compound; theory; remark; result
MoS2 on Mo0.25W0.75S2; HSE06 with r2SCAN's spin-orbit shift; -; "calculated E_g(Mo0.25W0.75S2) 2.05 eV; calculated E_g(MoS2) 2.07 eV"
ZrMo2(110) [Fd-3m] on a Cu2SnS3(010) [Cc] substrate; r2SCAN+rVV10 with HSE06 band edges; this method failed a lab check: a barrier's change between two metals on one substrate; "Φ_Bn 0.152 eV; Φ_Bp 0.450 eV"
Fd-3m LaNi2(110) on Pnma CaTiO3(100); r2SCAN+rVV10; this method failed a lab check: work of separation; work of separation 1.61 J m⁻²
Fd-3m HfW2(110) on Cmcm ScSi(001); r2SCAN+rVV10; -; "work of separation 4.09 J m⁻²; closest atomic contact across the interface 2.41 Å; V_CPD -0.0215 eV"
ZnSe(110) [F-43m]/NdOBr(001) [P4/nmm] interface, fit 2; r2SCAN+rVV10; -; "work of separation 0.163 J m⁻²; closest atomic contact across the interface 3.47 Å; interface dipole Δ 0.0328 eV"
ZrTe2/ML TiS3 junction; r2SCAN+rVV10; -; "unrelaxed W_sep 0.290 J m⁻²; interfacial separation d_int 3.40 Å; contact work function 5.03 eV; vacuum level shift on adding the 2D layer 0.0838 eV"
RuO2(101) [P42/mnm] on a ZrO2(110) [P21/c] substrate; r2SCAN+rVV10 with HSE06 band edges; this method failed a lab check: a barrier's change between two metals on one substrate; "Φ_Bn 2.80 eV; Φ_Bp 2.40 eV"
CdBr2/arsenene vdW heterojunction; r2SCAN+rVV10; -; "interlayer binding energy 10.1 meV/Å^2; interface spacing 3.62 Å; interface dipole Δ -0.0670 eV"
Bi(0001) [R-3m]/DyH2(111) [Fm-3m] interface; r2SCAN+rVV10; -; "work of separation 0.644 J m⁻²; closest atomic contact across the interface 2.84 Å; V_CPD 0.928 eV"
Si0.6875Ge0.1875Sn0.125/Ge0.8125Si0.1875 grown on Ge(001); HSE06 + spin-orbit coupling; -; "band offset CBM(Si0.1875Ge0.8125) − CBM(Si0.6875Ge0.1875Sn0.125) 0.318 eV; band offset VBM(Si0.6875Ge0.1875Sn0.125) − VBM(Si0.1875Ge0.8125) -0.209 eV; calculated E_g(Si0.6875Ge0.1875Sn0.125) 0.715 eV; calculated E_g(Ge0.8125Si0.1875) 0.824 eV"
Sr(001) bonded to CaF2(110); r2SCAN+rVV10 with HSE06 band edges; -; Φ_Bn 1.64 eV
C40 TaSi2; r²SCAN; -; "r²SCAN adhesion energy per unit area on aluminum (111) 2.87 J m⁻²; interfacial energy with Al(111) (r2SCAN) 0.58 J m⁻²; wetting ratio W_ad/2γ with Al(111) (r²SCAN) 1.52"
ZnGa2Se4(100) [I-4]/HgF2(100) [Fm-3m] interface; r2SCAN+rVV10; -; "work of separation 1.67 J m⁻²; closest atomic contact across the interface 1.84 Å; interface dipole Δ -0.541 eV"
Mo on top of amorphous HfSiO4; r2SCAN with HSE06 band edges; "a learned potential made the glass; doubtful"; Φ_Bp 4.75 eV
NbSi2(0001) [P6222]/CsICl2(01-12) [R-3m] interface; r2SCAN+rVV10; -; "closest atomic contact across the interface 2.37 Å; interface dipole Δ -1.26 eV"
Sc on InP(110); r2SCAN with HSE06 band edges; "this method failed a lab check: a barrier's change between two contacts on one III–V crystal; this method failed a lab check: a barrier's change between two nitrides or other such compounds on Si or Ge"; "Φ_Bn 0.142 eV; Φ_Bp 1.19 eV"